When monoclinic MgCu2In2S5 (Cc, no. 9) is calculated with HSE06 (remark: doubtful: it includes the strain energy of another functional's geometry), the energy relative to the Cm order is -1.780 meV/atom.
When triclinic Sc2Al3SiGe (P-1, no. 2) (ordered, space group P-1, 0% unlike pairs) is calculated with SevenNet-l3i5 (machine-learned potential), the energy relative to the Cm order is -2.226 meV/atom.
When BiSbS4 (P1) (P1 order with 60% unlike pairs) is calculated with r2SCAN+D3(BJ), the energy relative to the Cm order is 0.241 meV/atom.
When CaNbVO6 (P-1) (P-1 order with 67% unlike pairs) is calculated with LDA (remark: doubtful: it includes the strain energy of another functional's geometry), the energy relative to the Cm order is -6.623 meV/atom.
We ran r2SCAN50 on triclinic Al2SSeTe (P1, no. 1) (ordered, space group P1, 52% unlike pairs) (remark: doubtful: it includes the strain energy of another functional's geometry) and found that its energy relative to the Cm order is -12.48 meV/atom.
We ran PBEsol on Li2HgGeS3Se (P1) (P1 order with 50% unlike pairs) and found that its energy relative to the Cm order is 7.032 meV/atom.
We ran PET-OMat-S (machine-learned potential) on triclinic MnFeAu4Pd3 (P-1, no. 2) (ordered, space group P-1, 67% unlike pairs) and found that its energy relative to the Cm order is -0.212 meV/atom.
When AuZnInSe3 (Cm) (P1 order with 57% unlike pairs) is calculated with PET-OMAD-S (machine-learned potential), the energy relative to the Cm order is -7.572 meV/atom.
When triclinic Ba2Sr2SnS5 (P1, no. 1) (ordered, space group P1, 44% unlike pairs) is calculated with vdW-DF2 (remark: doubtful: it includes the strain energy of another functional's geometry), the energy relative to the Cm order is -8.119 meV/atom.
We ran SCAN on orthorhombic Cu2HgSnSSe3 (Amm2, no. 38) (remark: doubtful: it includes the strain energy of another functional's geometry) and found that its energy relative to the Cm order is 49.86 meV/atom.
We ran r2SCAN on monoclinic GdYO4 (C2/m, no. 12) (ordered, space group C2/m, 64% unlike pairs) (remark: doubtful: it includes the strain energy of another functional's geometry) and found that its energy relative to the Cm order is 0.043 meV/atom.
When monoclinic CaZn3O4 (Cm, no. 8) (ordered, space group P1, 46% unlike pairs) is calculated with HSE06 (remark: doubtful: it includes the strain energy of another functional's geometry), the energy relative to the Cm order is -21.90 meV/atom.
We ran HSEsol on monoclinic MgHgSe2 (Cc, no. 9) (remark: doubtful: it includes the strain energy of another functional's geometry) and found that its energy relative to the Cm order is 0.217 meV/atom.
When triclinic Ag2CdGeSSe3 (P1, no. 1) is calculated with TPSSh (remark: doubtful: it includes the strain energy of another functional's geometry), the energy relative to the Cm order is 0.963 meV/atom.
We ran r2SCAN on triclinic ZrTa3Pt2Ge4 (P1, no. 1) (ordered, space group P1, 50% unlike pairs) (remark: doubtful: the cell's symmetry or starting geometry may have kept it from a lower structure) and found that its energy relative to the Cm order is 11.64 meV/atom.
We ran r2SCAN on LiCdInTe2Se (P1) (P1 order with 56% unlike pairs) and found that its energy relative to the Cm order is 12.38 meV/atom.